DFT results

compound, symmetry, system, functional, remark, result
2H-AlN, -, "complex of boron incorporated on the aluminum sublattice and boron incorporated on the aluminum sublattice (BAl–BAl), charge +1, spin 1/2, about C1 symmetry, nucleus: N with 1 B at 1.60 Å and 2 Al at 1.94 to 1.96 Å, with the most spin", PBEsol on HSE06 geometries, -, ¹⁴N Fermi contact hyperfine constant 20.3 MHz; ¹⁴N dipolar HFCC A_dip (A∥ = A_iso + 2A_dip) 32.7 MHz; quadrupolar coupling constant CQ for nitrogen-14 4.26 MHz; Voronoi spin population of the atom 0.704 electrons
hexagonal GaN, -, "interstitial molybdenum atom (Mo_i), charge +3, spin 3/2, about Cs symmetry, nucleus: N with 3 Ga at 1.95 to 1.98 Å and 1 Mo at 2.04 Å, 2.04 Å from the atom with the most spin", HSE06, -, ¹⁴N Fermi contact hyperfine constant 0.71 MHz; ¹⁴N dipolar HFCC A_dip (A∥ = A_iso + 2A_dip) -1.62 MHz; quadrupolar coupling constant CQ for nitrogen-14 -1.19 MHz; nuclear quadrupole coupling asymmetry η 0.12; Voronoi spin population of the atom 0.186 electrons; integrated s spin density inside the atomic PAW sphere 0.003 electrons
h-BN, P63/mmc, "C on B's site next to Mg on B's site, at the measured lattice, charge +1, spin 1/2, about C1 symmetry, nucleus: N with 3 B at 1.44 to 1.45 Å, 2.41 Å from the atom with the most spin", DD-PBE0 on HSE06 geometries, -, ¹⁴N Fermi contact hyperfine constant 6.97 MHz; ¹⁴N dipolar HFCC A_dip (A∥ = A_iso + 2A_dip) 2.22 MHz; quadrupolar coupling constant CQ for nitrogen-14 0.20 MHz; Voronoi spin population of the atom 0.035 electrons
sinoite (Si2N2O), -, "cobalt incorporated on the silicon sublattice (CoSi), charge +1, spin 3, about C1 symmetry, nucleus: N with 2 Si at 1.72 to 1.73 Å and 1 Co at 1.80 Å, 1.8 Å from the atom with the most spin", DD-PBE0 on HSE06 geometries, -, ¹⁴N Fermi contact hyperfine constant 6.06 MHz; ¹⁴N dipolar HFCC A_dip (A∥ = A_iso + 2A_dip) 1.84 MHz; quadrupolar coupling constant CQ for nitrogen-14 -0.65 MHz; Voronoi spin population of the atom 0.446 electrons
beta-Si3N4, -, "complex of hafnium incorporated on the silicon sublattice and phosphorus incorporated on the silicon sublattice (HfSi–PSi), charge 0, spin 1/2, about C1 symmetry, nucleus: N with 3 Si at 1.73 to 1.76 Å, 3.17 Å from the atom with the most spin", r²SCAN on HSE06 geometries, this charge is never the stable one; in a test radical the isotropic part was over 25% off the all-electron value, ¹⁴N Fermi contact hyperfine constant 41.6 MHz; ¹⁴N dipolar HFCC A_dip (A∥ = A_iso + 2A_dip) 2.30 MHz